{"formula": "AlP–InGaP (In fraction 0.75) heterointerface, pseudomorphic on GaAs(001)", "xc": "HSE06 with spin–orbit coupling", "conduction band offset ΔEc (positive if lower in the first layer) [eV]": 0.222, "valence band offset ΔEv (positive if lower in the second layer) [eV]": -0.493, "calculated bandgap of the first layer [eV]": 1.886, "calculated bandgap of the second layer [eV]": 1.615}
{"formula": "zircon-type YVO4(100) covered by Bi(0001)", "xc": "r2SCAN+rVV10", "interface distance d_int [Å]": 2.48}
{"formula": "Tl(0001)/ScCl3(0001) interface", "xc": "r2SCAN+rVV10 with HSE06 band edges", "remark": "this method failed a lab check: a barrier's change between two metals on one substrate", "Schottky barrier height for electrons [eV]": 0.72, "Schottky barrier height for holes [eV]": 4.43}
{"formula": "amorphous Zr0.8Si0.2O2 on GaN", "xc": "r2SCAN with hybrid band edges", "remark": "a learned potential made the glass", "valence-edge offset (barrier for holes) [eV]": 1.176}
{"formula": "1L-WSeTe/1L-MoSeTe", "xc": "r2SCAN+rVV10 with HSE06 band edges", "remark": "this method failed a lab check: barrier for holes", "valence band offset ΔEv (positive if lower in the top layer) [eV]": -0.318}